Computed values

Task: estimate the r²SCAN result for AuTlSe2 (space group I-4m2, No. 119) (+1% biaxial strain in the (001) plane).
Answer: density of states within about 0.2 eV of the Fermi level 0.754 states/eV per atom, mean Fermi velocity 3.904 10⁵ m/s, energy relative to the unstrained cell 0.501 meV/atom and mean in-plane stress, positive in tension 0.195 GPa

Task: estimate the GW (G0W0@PBE) result for Sc2InGaN4 (space group Cmmm).
Answer: computed band gap 0.76 eV